At the DFT-PBEsol level, Br1 Cs1 F2 (Pnnm, No. 58) shows a volume of 27.3 Å³ per atom. At the HISS level, intermetallic ScPt2Cd (Fmmm, No. 69) shows a density of states within about 0.4 eV of the Fermi level of 0.255 states/eV per atom and a highest zone-centre vibration of the computed cell of 280.1 cm⁻¹.